Experimentally, PdS (P42/m) has a formation enthalpy of -18 kcal/mol (298 K). tetragonal PdS was studied in BEEF-vdW, with its ensemble's spread, where its heat of formation equals -0.34 eV per atom.